Simulation summary

Formula & Space group & Case & Functional & Remark & Result \\
\hline
Sb4SeSTe4 & P1 & I substituting for Te (site 1 of 4), 1 in 12 & MACE-MPA-0 (machine-learned potential) & - & energy of substitution -0.34 eV \\
simple cubic Ge & Pm$\bar{3}$m & - & LDA & - & DOS near E$_{F}$ (about ±0.4 eV) 0.465 states/eV per atom \\
V$_{2}$CN & P4/mmm & substitutional P impurity at the C site, 1 in every 8 substituted & PBE & - & length of lattice vector a 2.961 Å; lattice parameter c 4.191 Å; average distance from the dopant site to its 6 nearest neighbors 2.290 Å; relative variation of the volume per atom 3.726 % \\
Zr2HfGeO8 & I-4 & - & PBE & doubtful: it includes the strain energy of another functional's geometry & formation energy -2.98 eV per atom \\
CuO & P4$_{2}$/mmc & neutral O vacancy defect, 32-atom supercell & PBEsol & - & DOS near E$_{F}$ (about ±0.4 eV) 0.564 states/eV per atom \\
pyrite-type PdSe$_{2}$ (100) surface & - & 6.2 Å slab & LDA & - & E$_{surf}$ 0.42 J/m^2 \\
Te$_{8}$I & P1 & middle impurity pair & rev-vdW-DF2 & - & shortest I–I distance 3.740 Å \\
ScInN$_{2}$ & R$\bar{3}$m & - & PBE & - & formation energy -0.74 eV per atom \\
L12 Ni3Fe & Pm-3m & (111) surface, 6.0 Å film & PBEsol & - & average distance from each atom to its closest neighbor 2.435 Å; z$_{max}$ − z$_{min}$ of the slab's atomic positions 3.988 Å; minimum atomic pair distance r$_{min}$ 2.429 Å \\
LiCoO2 & P63mc & (11-20) surface, 5.7 Å film & revTPSS & doubtful: it includes the strain energy of another functional's geometry & E$_{surf}$ 2.18 J/m^2 \\
BaZnAsF & P4/nmm & - & mBJ & - & theoretical largest gap near E$_{F}$ 1.241 eV; theoretical HOMO-LUMO gap 1.241 eV \\
Al$_{8}$As$_{3}$PSb$_{4}$ & I$\bar{4}$m2 & - & PET-MAD-S 1.6 (machine-learned potential) & - & mean atomic volume 25.8 Å³/atom \\
In$_{2}$ScGaAl$_{4}$N$_{8}$ & Cm & - & PBE & - & electron band mass 0.23 m_e \\
Ge$_{2}$Si & C2/m & - & r²SCAN & - & theoretical largest gap near E$_{F}$ 0.630 eV; theoretical HOMO-LUMO gap 0.630 eV \\
SiGe5P6 & - & sheet & revTPSS & doubtful: the result may have an error that comes from the set-up or the analysis & E$_{vac}$ − E$_{VBM}$ 5.67 eV \\
InAl$_{2}$N$_{3}$ & P3m1 & neutral Al vacancy defect (site 4 of 4), 48-atom supercell & AM05 & doubtful: the moment doesn't fit the electron count, so bands are partly filled on this k-mesh & total spin magnetic moment of the cell 2.05 μB; maximum atom-resolved spin moment 0.499 μB \\